First-principles data

ordered Zn0.5Cd0.5Sc2O4 (F-43m), in the unit cell of ZnCdIn4O8 / HSE06 / theoretical band gap Eg: 4.42 eV
WSnS4 (P-6m2) / SevenNet-l3i5+D3(BJ) (machine-learned potential) / elastic stiffness constant C44: 12.87 GPa
In3GaSe4 (P3m1) / PET-OMat-S+D3(BJ) (machine-learned potential) / lowest optical phonon frequency at Γ (imaginary shown as negative): 17.55 cm-1
ordered Mg0.4Zn0.6O (Imm2) / HSE03 / theoretical direct band gap: 2.890 eV [experimental value: Mg0.4Zn0.6O (alloy, wurtzite, P63mc): optical gap = 4.35 eV (film, 298 K, direct-gap plot, excitonic edge, barrier layer, optical transmittance)]